DFT results

When a (010)-oriented surface of magnesium rhodium silicide (MgRhSi2) (Cmcm) (film thickness 8.9 Å) is calculated with r²SCAN+D3(BJ)-ATM, the density of states within about 0.2 eV of the Fermi energy is 0.312 states/eV per atom.

We ran optB88-vdW on a (001) film of intermetallic ZrTi3Nb3 (slab thickness of about 15 Å, indexed in the ordered cell, Zr atoms nearest the surface replaced with Sc) and found that its density of states within about 0.2 eV of the Fermi energy is 1.438 states/eV per atom.

We ran hybrid DFT (HSE06) on a (10-10)-oriented surface of niobium cobalt phosphide (NbCoP) (P-62m) (film thickness 15.6 Å) and found that its density of states within about 0.2 eV of the Fermi energy is 0.605 states/eV per atom.

When intermetallic Mn2Al (I4/mmm) is calculated with DFT (LDA), the density of states within about 0.2 eV of the Fermi energy is 0.949 states/eV per atom and the average Fermi velocity is 2.097 10⁵ m/s.

We ran DFT (r2SCAN) on a (100) film of strontium silver gallium silicide (SrAg2GaSi) (approximately 9 Å thick, indexed in the unit cell of the ordered structure) and found that its density of states within about 0.2 eV of the Fermi energy is 0.339 states/eV per atom.

When a (001)-oriented surface of yttrium rhodium aluminum germanide (Y2RhAl4Ge2) (I4/mmm) (film thickness 9.8 Å) is calculated with DFT (r2SCAN), the density of states within about 0.2 eV of the Fermi energy is 0.594 states/eV per atom.

We ran SOGGA on a (11-20)-oriented surface of intermetallic Y4PdCu2Zn (R-3m) (film thickness 12.2 Å) and found that its density of states within about 0.2 eV of the Fermi energy is 0.801 states/eV per atom.

When a (11-20)-oriented surface of molybdenum aluminum carbide (Mo2AlC) (R3m) (film thickness 6.0 Å) is calculated with DFT (LDA), the density of states within about 0.2 eV of the Fermi energy is 0.885 states/eV per atom.

When intermetallic TiRh2 (Cmmm) is calculated with DFT (r2SCAN), the density of states within about 0.2 eV of the Fermi energy is 0.650 states/eV per atom.

We ran hybrid DFT (HSE06) on a (11-20)-oriented surface of tantalum tin selenide (TaSnSe2) (P63/mmc) (film thickness 5.1 Å) and found that its density of states within about 0.2 eV of the Fermi energy is 0.427 states/eV per atom.

We ran DFT (r2SCAN) on a (100)-oriented surface of CaRh2GeP (I4mm) (film thickness 10.1 Å) and found that its density of states within about 0.2 eV of the Fermi energy is 0.499 states/eV per atom.

We ran MS1 on a (10-10)-oriented surface of vanadium molybdenum phosphide (VMoP2) (P-3m1) (film thickness 5.4 Å) and found that its density of states within about 0.2 eV of the Fermi energy is 0.707 states/eV per atom.

When a (010)-oriented surface of strontium silver oxide (Sr5AgO6) (C2/m) (film thickness 10.5 Å) is calculated with DFT (PBEsol), the density of states within about 0.2 eV of the Fermi energy is 0.394 states/eV per atom.

We ran DFT (r2SCAN) on a (010)-oriented surface of intermetallic LaPdAuSn2 (P21/m) (film thickness 9.2 Å) and found that its density of states within about 0.2 eV of the Fermi energy is 0.536 states/eV per atom.

When a (0001) film of hafnium silicide (HfSi2) (roughly 11 Å in thickness, outermost Hf sites occupied by Nb) is calculated with hybrid DFT (HSE06), the density of states within about 0.2 eV of the Fermi energy is 0.451 states/eV per atom.

We ran hybrid DFT (HSE06) on a (110)-oriented surface of ordered Ba0.8Sr0.2Au (P4/mmm) (film thickness 11.0 Å) and found that its density of states within about 0.2 eV of the Fermi energy is 0.774 states/eV per atom.